At the HISS level, Cd1 Hf1 Pd6 (P4/mmm, no. 123) shows an average DOS within approximately ±0.2 eV of the Fermi level of 0.239 states/eV per atom.